CoAu$_{2}$Cu (C2/m, monoclinic), under an applied pressure of 12 GPa; EAM (force field); cell volume per atom: 13 Å³/atom
Cu$_{4}$CdCaSn$_{2}$S$_{8}$ (P$\bar{4}$2m, tetragonal); PBEsol; cell volume per atom: 21 Å³/atom
YAl$_{2}$Ge$_{2}$ (P$\bar{3}$m1, trigonal); PBEsol; ρλ along the c-axis: 90.36 10⁻¹⁶ Ω m²
In6Sb5N (P31m), -3.6% biaxial strain in the (0001) plane; SCAN; density of states within about 0.4 eV of the Fermi energy: 0.119 states/eV per atom
CaAl$_{2}$ZrO$_{6}$ (R32, rhombohedral); SevenNet-0 (machine-learned potential); lowest optical phonon frequency at Γ (imaginary shown as negative): -201.1 1/cm
Pt$_{4}$SiGe$_{3}$ (Pm, monoclinic), under an applied pressure of 6 GPa; PBE; cell volume per atom: 16 Å³/atom
HgSiN2 (P3m1), -1.2% biaxial strain in the (11-20) plane; MACE-MPA-0 (machine-learned potential); cell volume per atom: 12 Å³/atom
spinel trisilicon tetranitride, under biaxial strain of +1.2% in the (001) plane; GFN1-xTB (tight binding); hole effective mass (harmonic mean over directions): 0.877 mₑ; strain-induced change in total energy: 4.070 meV/atom; mean biaxial stress (tension positive): 5.900 GPa
Hf$_{2}$WVO$_{8}$ (C2/m, monoclinic), under biaxial strain of -2% in the (001) plane; MACE-MPA-0 (machine-learned potential); strain-induced change in total energy: 7.279 meV/atom; mean biaxial stress (tension positive): -4.708 GPa
zinc blende germanium carbide; GW (G0W0 from PBE); theoretical E$_{g}$: 2.3 eV
CuBiS$_{2}$ (Pnma, orthorhombic), +3% strain along [100], no Poisson relaxation; PET-OMAD-S (machine-learned potential); strain-induced change in total energy: 5.057 meV/atom; σ (uniaxial, tension positive): 2.470 GPa
tin(IV) oxide (SnO$_{2}$), freestanding sheet; PBE; conduction band minimum below the vacuum level: 5.8 eV
PbSi$_{4}$Ge$_{5}$ (I$\bar{4}$m2, tetragonal); GFN1-xTB (tight binding); theoretical smallest direct gap: 0.252 eV
Ti$_{2}$IrNiSi$_{4}$ (Pm, monoclinic); PBE; density of states within about 0.2 eV of the Fermi energy: 0.468 states/eV per atom
scandium thiophosphate (ScPS$_{4}$) (I$\bar{4}$, tetragonal); LDA; theoretical density: 2.751 g/cm3; mean nearest-neighbour distance: 2.123 Å; lattice parameter a: 5.872 Å; lattice constant c: 7.147 Å; average distance from the Sc site to its 4 nearest neighbors: 2.503 Å
Sc$_{3}$InN$_{4}$ (Fmmm, orthorhombic); PBEsol; theoretical E$_{g}$: 0.6 eV
Sn$_{4}$ZrGe$_{5}$ (R3m, rhombohedral); MACE-MPA-0 (machine-learned potential) (remark: without LO-TO splitting); highest optical phonon frequency at Γ: 234 1/cm
PdNiSi$_{2}$ (P4mm, tetragonal), under an applied pressure of 1.5 GPa; PBEsol; lowest optical phonon frequency at Γ (imaginary shown as negative): 155.6 1/cm
TlSbO$_{2}$ (P4mm, tetragonal); PBE+D3(BJ); lattice parameter a: 3.801 Å; lattice constant c: 5.164 Å; theoretical density: 7.973 g/cm3; mean nearest-neighbour distance: 2.214 Å; shortest Tl nearest-neighbour distance: 2.534 Å; maximum first-shell bond length around thallium: 2.534 Å
AlB2-type hafnium diboride (P6/mmm, hexagonal), +1.5% uniaxial strain parallel to [0001]; PBE; theoretical E$_{g}$: 0.0 eV [expt.: unstrained HfB2 (P6/mmm): band gap = 0 eV (a metal, no gap)]
Cd$_{2}$Zn$_{3}$SeTe$_{4}$ (R3m, rhombohedral); rev-vdW-DF2; theoretical E$_{g}$: 0.3 eV
Li$_{2}$TaSbO$_{6}$ (P4/m, tetragonal); PBE; VRH shear modulus G: 98.75 GPa; polycrystalline Young's modulus (Hill): 243.4 GPa; C11: 245.0 GPa; C12: 120.5 GPa; C13: 51.38 GPa
Ti$_{3}$Co$_{3}$Ge$_{2}$Si (P$\bar{6}$2m, hexagonal); PET-OMat-S (machine-learned potential) (remark: without LO-TO splitting); highest optical phonon frequency at Γ: 400 1/cm
SrPbS$_{2}$ (R$\bar{3}$m, rhombohedral); SevenNet-0 (machine-learned potential); ΔE$_{f}$: -1.3 eV per atom